Computed values

| Formula | Symmetry | Theory | Remark | Energy per atom referenced to the P-3m1-ordered phase with 29% unlike pairs [meV atom⁻¹] |
|---|---|---|---|---|
| trigonal Ge₂Sc₂Te₅ | #156 | r²SCAN | doubtful: it includes the strain energy of another functional's geometry | 1.397 |